Simulation summary

Q: What does HSE06 give for RbNaSc2O4 in No. 12?
A: The theoretical Eg is 5.15 eV.

Q: What does r²SCAN give for Ra2NiCoO6 in No. 166?
A: The formation energy from the elements is -1.83 eV/atom.

Task: estimate the r²SCAN+U result for NiIrO4 in No. 109.
Answer: maximum local magnetic moment 1.37 Bohr magnetons, saturation magnetization 0.20 T, absolute spin polarisation at the Fermi level 35 % and lowest energy among non-FM spin configurations, referenced to FM 65.4 meV per magnetic atom

Task: estimate the GGA-PBE result for V2Ga in No. 140.
Answer: maximum local magnetic moment 0.38 Bohr magnetons, saturation magnetization 0.00 T, absolute spin polarisation at the Fermi level 0.0 % and lowest energy among non-FM spin configurations, referenced to FM -3 meV per magnetic atom

Q: What does r²SCAN linear response, mean field give for TlPdF3 in No. 221?
A: The molecular-field Néel point from a linear-response calculation is 1039 K.

In experiments on CuAlS2 (I-42d), the electron mass is 0.12 m_e (single crystal, exciton reflectivity analysis).
Task: estimate the r²SCAN result for chalcopyrite copper aluminum disulfide.
Answer: me* 0.40 mₑ

In the lab, MgFe2O4 (spinel, Fd-3m) shows an ordered moment of 3.89 μB (for Fe, Fe3+ on tetrahedral A site, 14 mol% Mg on A sites, neutron diffraction) and a saturation magnetisation of 0.14 T (293 K).
Task: estimate the r²SCAN+rVV10 result for MgFe2O4 in Cmcm.
Answer: maximum local magnetic moment 3.76 Bohr magnetons, saturation magnetization 0.00 T and lowest energy among non-FM spin configurations, referenced to FM -163 meV per magnetic atom

Q: What does GGA-PBE give for Li7SbS2 in No. 71?
A: The mass per unit volume is 2.32 g cm⁻³, the ΔE vs. competing phases is 112 meV atom⁻¹ and the atomization energy per atom is 2.97 eV/atom.

Task: estimate the DD-r²SCANH with spin-orbit coupling result for Ba2SbCl in R-3m.
Answer: theoretical Eg 1.67 eV

Q: What does r²SCAN+U give for LiMn2Ti3O8 in No. 12?
A: The mass per unit volume is 4.16 g cm⁻³ and the ΔE vs. competing phases is 23 meV atom⁻¹.

Q: What does r²SCAN+U give for CuCo2F9 in No. 5?
A: The maximum local magnetic moment is 3.04 Bohr magnetons and the saturation magnetization is 0.00 T.

In the lab, MgS (cubic, Fm-3m) shows a density of 2.68 g/cm³ (theoretical density).
Q: What does HSEsol give for wurtzite magnesium sulfide?
A: The theoretical smallest valence-to-conduction band separation at the same k-point is 4.44 eV and the mass per unit volume is 2.10 g cm⁻³.

Task: estimate the r²SCAN+U result for K2Co(SeO3)2 in No. 12.
Answer: atomic volume 17.0 Å³/atom

Q: What does GGA-PBE give for nickel hydride in No. 216?
A: The total magnetic moment per atom is 0.00 μB/atom.

Task: estimate the r²SCAN result for tantalum borate in No. 125.
Answer: formation energy from the elements -2.63 eV/atom

Task: estimate the r²SCAN+U result for Li2Ni3GeO6 in No. 10.
Answer: atomic volume 9.0 Å³/atom

Task: estimate the r²SCAN+U result for Ba2CeReO6 in No. 12.
Answer: theoretical smallest valence-to-conduction band separation at the same k-point 0.33 eV

Q: What does HSE06 give for LiMg3GaO5 in C2/m?
A: The formation energy from the elements is -2.50 eV/atom.

Q: What does r²SCAN+rVV10 give for CsVOF3 in No. 90?
A: The formation energy from the elements is -3.10 eV/atom.

Task: estimate the r²SCAN result for NaVTeO6 in R3.
Answer: mass per unit volume 4.87 g cm⁻³, ΔE vs. competing phases 134 meV atom⁻¹ and atomization energy per atom 4.46 eV/atom

Task: estimate the GGA-PBE result for CsRbAu2 in Cmcm.
Answer: formation energy from the elements -0.25 eV/atom

Task: estimate the GW (G₀W₀@r²SCAN) result for gallium niobate in No. 113.
Answer: theoretical Eg 3.64 eV

Task: estimate the r²SCAN result for BeSiO3 in No. 67.
Answer: total magnetic moment per atom 0.00 μB/atom

Task: estimate the r²SCAN result for Ag5Fe3Ga2S10 in No. 6.
Answer: formation energy from the elements -0.50 eV/atom